Calculated properties

* rhombohedral AlSbO3 in No. 148: r²SCAN+rVV10 computed VBM–CBM gap 3.1 eV
* HgZn3O4 in Pmn21: HSE computed VBM–CBM gap 1.2 eV